r²SCAN with semicore states run on amorphous In-Ga-O with In:Ga = 1:1, Ga atom (bonded to 4 O at 1.84 to 1.85 Å), sample 4, generated by quenching, no defect introduced (remark: such values missed their lab check; a learned potential made the glass) finished: C_Q(⁷¹Ga) = -10.5 MHz
harmonic transition-state theory on rev-vdW-DF2 run on the reaction NH3* + F* → NH2* + HF* on Al/Rh-terminated RhAl(110) (remark: this method missed its lab check on barriers) finished: log10 of the site-normalized backward rate constant in s⁻¹ at unit coverages, 300 °C = 10.5
r²SCAN-D4//ωB97X-D3(BJ) run on gas-phase dissociative ionization e⁻ + ZrMeF → ZrF⁺ + CH3 + 2 e⁻ (remark: not checked against measurements; a ground state's spin is unsure) finished: 0 K thermochemical threshold energy = 9.62 eV
r²SCAN run on polar orthorhombic ZrO2 (space group 29) with cation-site Ca at 3.12% and compensating O vacancies on 1.56% of the O sublattice, biaxially strained (+1%) (001) film, single Zr31CaO63 SQS, coherent polarization reversal through the tetragonal structure (remark: not checked against measurements) finished: relative energy of the reversed state (initial state = 0, dopants not redistributed) = 11.5 meV per formula unit, spontaneous polarisation along c, taken as half the switched charge = 43.1 μC/cm2